| formula | space group | system | theory | remark | result |
|---|---|---|---|---|---|
| single titanium atom on the (111) face of rhodium | - | not reacted with the substrate | DFT-PBEsol | the same calculation in r2SCAN+rVV10 missed its lab check | adatom adsorption energy vs. free atom, sign chosen so that positive means bound 7.09 eV |
| adsorbate-free CoSi2(111) cut to expose an intact Si-Co-Si sandwich layer | - | intact adsorbed HfI4, adsorbed at an areal density of 0.91/nm² | r2SCAN on r2SCAN+rVV10 geometries | at best metastable, as a reacted form is lower | WF after adsorption 4.99 eV |
| low-k organosilicate glass (SiCOH) with a 1:3 CH3:Si ratio (Si30C10O55H30 supercell) | - | reaction Si-O + CH3OH → Si-OCH3 + H-O of one molecule with one Si-O bond, one site chosen for a low-lying TS, d(Si–O) = 1.62 Å, ∠Si–O–Si = 122°, 4 O on the attacked Si, 2 Si on the leaving O | PBE0-D3(BJ) on r2SCAN+rVV10 geometries | barely checked against measurements; the glass is a bond-switching model; probably about 0.2 eV too low, to judge by coupled cluster on molecules; a higher saddle may lie on the way | transition-state energy relative to the gas-phase molecule and pristine glass 0.49 eV; barrier to reaction from the molecule's energetically most favourable state beside the bond 1.07 eV |
| N diffusion in bulk bcc W | - | - | DFT-PBEsol | the same calculation in r2SCAN missed its lab check | energy penalty for substitutional occupancy by N relative to its most stable state there 0.80 eV; relative energy of interstitial N, referenced to the most stable N state there 0.00 eV |
| CH2CCH2 adsorbed on CH3C-precovered Ir(111) with 6.2 CH3C per nm² | - | 1.61 nm² of surface per periodic cell | rev-vdW-DF2 | this method missed its lab check on clean surfaces; the clean surface's cell may differ in width | change in adsorption energy relative to the clean surface (positive = weaker binding) 0.89 eV |
| tetragonal Ta4N5 | I4/m | V impurity, element-rich limits at μi = μi(pure element) or where a vacancy formation energy reaches zero, other compounds neglected | RPBE on r2SCAN geometries | not checked against measurements | Ta-rich equilibrium activation enthalpy of interstitial diffusion, with its most stable site as the zero of energy 5.03 eV; N-rich equilibrium activation enthalpy of interstitial diffusion, with its most stable site as the zero of energy 6.80 eV |
| amorphous indium gallium oxide with an atomic In:Ga ratio of 2:1 | - | In atom (bonded to 5 O; 3.51 Å from the defect) at interstitial H (charge -1; as H on metal; nearest metals Ga at 1.5 Å, In at 2.5 Å, Ga at 2.6 Å, Ga at 3.1 Å and In at 3.4 Å) | LAK on r2SCAN geometries | such values missed their lab check, which had only other elements; a learned potential made the glass; usually not the lowest form at this charge; includes a lasting rearrangement of the glass | ¹¹⁵In NMR quadrupolar coupling parameter C_Q 293 MHz |
| amorphous gallium zinc oxide with an atomic Ga:Zn ratio of 1:1 | - | Ga atom (bonded to 4 O at 1.83 to 1.89 Å), melt-quench model no. 5, without defects | LAK on r2SCAN geometries | such values missed their lab check; a learned potential made the glass | NQCC C_Q for Ga-71 22.8 MHz |
| the reaction TiCp2* → Ti(cyclo[CCHCHCHCH])(Cp)* + H* on Si-terminated TiSi(210) (axes b < c < a) | - | - | harmonic transition-state theory on r2SCAN+rVV10//rev-vdW-DF2 | the same calculation in rev-vdW-DF2 missed its lab check on barriers; the surface itself rearranges | log₁₀ of the forward rate constant kf (s⁻¹) at 200 °C 9.4; log₁₀ of the forward rate constant kf (s⁻¹) at 300 °C 10.3; log₁₀ of the forward rate constant kf (s⁻¹) at 400 °C 10.9 |
| the reaction cyclo[CH2CH2CH2CHCH]* → cyclo[CH2CH2CHCHCH]* + H* on Ni/Si-terminated NiSi(010) (axes b < a < c) | - | - | harmonic transition-state theory on RPBE//rev-vdW-DF2 | the saddle has no imaginary mode on a rigid slab; the barrier may be too low, as DFT didn't follow the whole path | log₁₀ of the forward rate constant kf (s⁻¹) at 200 °C -0.6; log₁₀ of the forward rate constant kf (s⁻¹) at 300 °C 1.6; log₁₀ of the forward rate constant kf (s⁻¹) at 400 °C 3.1; log10 kb (s⁻¹ per site, unit coverages) at 300 °C 4.9; log10 of the reactive sticking probability at 300 °C -9.8 |
| the first transition state in the aqueous cleavage of the Si-N bond of Si(NH2)3-NH2 (a cluster model of silicon nitride) by OH⁻ | - | 2 further explicit waters, etchant at 1 mol/L, associative path; at this point: Si-O forms and H transfer | ωB97M-V/SMD//B3LYP-D4 | - | Si(central)–N(leaving) Wiberg index 0.74; partial charge on the central Si from IAO population analysis 1.71 e; intrinsic atomic orbital (IAO) charge of the departing nitrogen -1.07 e; Si-O WBO (bond being formed) 0.18 |
| hexagonal Ta2AlC | P63/mmc | Y diffusing by the vacancy mechanism, begun from Y on an Al site and an Al vacancy, lowest pair configuration with Y relocated to an Ta site | DFT-r2SCAN | not checked against measurements; the host rearranges differently round the pair and the lone vacancy | vacancy–solute binding energy, positive for attraction 0.47 eV |